- Mg₂TiSn (#123): r²SCAN color coordinate L* 76, a* (CIELAB colour) 2, b* value 0.00, colour coordinate C* (CIELAB) 2
- TaRh6Pt2 (C2/m): r²SCAN color coordinate L* 87, a* (CIELAB colour) 1, b* value 2, colour coordinate C* (CIELAB) 2
- AgCoSe₂ (#11): r²SCAN color coordinate L* 73, a* (CIELAB colour) -3, b* value 7, colour coordinate C* (CIELAB) 7
- InBi₃ (#21): r²SCAN+rVV10 color coordinate L* 93, a* (CIELAB colour) 0.00, b* value 2, colour coordinate C* (CIELAB) 2
- SrPtGaGe₂ (#119): r²SCAN color coordinate L* 79, a* (CIELAB colour) 0.00, b* value 2, colour coordinate C* (CIELAB) 2
- Ca₃LaIn₄ (#166): r²SCAN color coordinate L* 83, a* (CIELAB colour) 0.00, b* value 0.00, colour coordinate C* (CIELAB) 1
- Zr₄CuSi₄ (#12): r²SCAN color coordinate L* 76, a* (CIELAB colour) 0.00, b* value 3, colour coordinate C* (CIELAB) 3
- TaRhB₂ (#62): r²SCAN color coordinate L* 80, a* (CIELAB colour) 1, b* value 6, colour coordinate C* (CIELAB) 6
- TiTaW₁₄ (#65): r²SCAN color coordinate L* 79, a* (CIELAB colour) 2, b* value 3, colour coordinate C* (CIELAB) 3
- Ba₂Zn₃Ga₄Sn (#115): r²SCAN color coordinate L* 80, a* (CIELAB colour) -1, b* value -2, colour coordinate C* (CIELAB) 2
- Pd₄Ag₃Sb (#139): r²SCAN color coordinate L* 80, a* (CIELAB colour) 2, b* value 2, colour coordinate C* (CIELAB) 3
- ScPtCu (#63): r²SCAN color coordinate L* 73, a* (CIELAB colour) -1, b* value 2, colour coordinate C* (CIELAB) 2
- Ni₆In₂C (#123): r²SCAN color coordinate L* 76, a* (CIELAB colour) 0.00, b* value 12, colour coordinate C* (CIELAB) 12
- Sc₃GaB₄ (#47): r²SCAN color coordinate L* 69, a* (CIELAB colour) -1, b* value -2, colour coordinate C* (CIELAB) 2
- Ag₃Au₄Ga₂ (#12): r²SCAN color coordinate L* 89, a* (CIELAB colour) 2, b* value 9, colour coordinate C* (CIELAB) 9
- Hf₂Pt (#139): r²SCAN color coordinate L* 80, a* (CIELAB colour) 1, b* value 4, colour coordinate C* (CIELAB) 5
- MgRhIr₂B (#123): r²SCAN color coordinate L* 79, a* (CIELAB colour) -2, b* value 0.00, colour coordinate C* (CIELAB) 2
- Ta4NbMn (P4/mmm): r²SCAN color coordinate L* 80, a* (CIELAB colour) 1, b* value 2, colour coordinate C* (CIELAB) 2
- Mg8Pd2Sn (C2/m): r²SCAN color coordinate L* 90, a* (CIELAB colour) 0.00, b* value 0.00, colour coordinate C* (CIELAB) 0.00
- RhInGa₃ (#1): r²SCAN color coordinate L* 82, a* (CIELAB colour) 1, b* value 2, colour coordinate C* (CIELAB) 2
- Sr₂PdZn₃Ge₄ (#115): r²SCAN color coordinate L* 73, a* (CIELAB colour) 5, b* value -6, colour coordinate C* (CIELAB) 7
- ordered Mg₀.₂₅Zn₀.₇₅Al₃ (#123): r²SCAN color coordinate L* 95, a* (CIELAB colour) -1, b* value -1, colour coordinate C* (CIELAB) 2
- MgNi₂RuC (#123): r²SCAN color coordinate L* 80, a* (CIELAB colour) -2, b* value 12, colour coordinate C* (CIELAB) 13
- Sr₂YPt₄In₃ (#115): r²SCAN color coordinate L* 77, a* (CIELAB colour) 3, b* value 9, colour coordinate C* (CIELAB) 10